Simulation summary

crystal	symmetry	theory	result
Pt$_{2}$Ge	Fm$\bar{3}$m	PBE	atomic volume 17.0 Å3/atom
K$_{2}$YCuSb$_{2}$	P$\bar{4}$m2	r2SCAN	D$_{calc}$ 4.11 g cm⁻³; cohesion energy 3.16 eV/atom
ZnTaO$_{3}$F	P$\bar{1}$	G₀W₀@r2SCAN (with r2SCAN's spin-orbit coupling added)	calculated smallest direct gap from G0W0 with spin-orbit coupling 6.62 eV; calculated ΔE$_{g}$ (direct minus fundamental, SOC-corrected G0W0) 0.25 eV
K$_{2}$B$_{3}$O$_{4}$F(BF$_{4}$)$_{2}$	P1	PBE	D$_{calc}$ 2.02 g cm⁻³; signed distance to the hull of all other phases (positive above) 13 meV/atom; cohesion energy 5.57 eV/atom